Sn2GeSi (Cm) | GFN1-xTB (tight binding) | V/N: 27.9 Å³ per atom
Fe₂CoAl (P4/mmm) | GGA-PBEsol | V/N: 11.3 Å³ per atom